| compound | case | method | ionization energy [eV] |
|---|---|---|---|
| 4H-Se₂Sn | atomically thin sheet, 1 layer | PBE+D3(BJ) | 6.0 |